Calculated properties

r2SCAN meta-GGA run on orthorhombic Pd8InGa2 (Immm, no. 71), Au_Pd center (next to 2 Ga, 2 In and 7 Pd), 1-in-24 replacement finished: DOS within ~0.4 eV of EF = 0.350 states/eV per atom
DFT (PBEsol) run on L12 TiPt3, Co_Ti center, 1-in-8 replacement (remark: doubtful) finished: ΔE_sub = 2.94 eV
PET-MAD-S 1.6 (machine-learned potential) run on rhombohedral ordered AlP0.2As0.2Sb0.6 (R3m, no. 160), V_As^× center, pure-element reservoirs, 40-atom supercell finished: formation energy E_f = 4.14 eV
r2SCAN meta-GGA run on tetragonal CdHg2SeTe2 (I-4m2, no. 119), V_Te^× center, pure-element reservoirs, 30-atom supercell finished: formation energy E_f = 1.72 eV
r2SCAN+rVV10 run on tetragonal MgLaCoAl2 (P4/mmm, no. 123), Ni_Co center, 1-in-8 replacement finished: DOS within ~0.4 eV of EF = 0.390 states/eV per atom
DFT (PBEsol) run on trigonal Zr12O3N (P312, no. 149) finished: DOS within ~0.4 eV of EF = 0.646 states/eV per atom, formation energy referenced to the P-31c phases of Zr3O and Zr3N = -0.638 meV atom⁻¹
r2SCAN+SOC run on TaNb2MoS8 (Pmm2), neutral Nb interstitial, 24-atom cell finished: DOS within ~0.4 eV of EF = 0.213 states/eV per atom
r2SCAN meta-GGA run on Cs4Li4SeS3 (Cm) finished: ΔEf = -1.22 eV atom⁻¹
r2SCAN-L run on trigonal AuCuSn2 (P3m1, no. 156), Sb_Sn center (site 1 of 8), 1-in-24 replacement (remark: doubtful: it includes the strain energy of another functional's geometry) finished: ΔE_sub = 0.18 eV
DFT-LDA run on L12 TiIr3, Nb_Ti center, 1-in-8 replacement finished: DOS within ~0.4 eV of EF = 0.685 states/eV per atom
HSE03 run on Hf2ZnN, (11-20) film, about 10 Å thick (on the ordered crystal's own axes), with Mn for the outermost Zn finished: maximum atom-resolved spin moment = 4.210 μB
DFT (PBEsol) run on cubic Sr2NF (Fd-3m, no. 227), (001)-oriented surface, 10.6 Å thick finished: E_surf = 0.51 J/m^2
BEEF-vdW run on tetragonal Ir2CoZn (P4mm, no. 99), (110)-oriented surface, 7.6 Å thick finished: magnetic moment = 0.46 μB/atom
PET-OMat-S (machine-learned potential) run on tetragonal CaY4Rh5 (P4/mmm, no. 123) finished: V/N = 20.2 Å³/atom
DFT (PBEsol) run on cubic NaBaHgSb (F-43m, no. 216), Na_Ba^× center, pure-element reservoirs, 32-atom supercell finished: formation energy E_f = 1.66 eV
r2SCAN meta-GGA run on monoclinic ordered Cs0.5Rb1.5CuAs (Pm, no. 6), As_Cu^× center, pure-element reservoirs, 32-atom supercell finished: formation energy E_f = 0.06 eV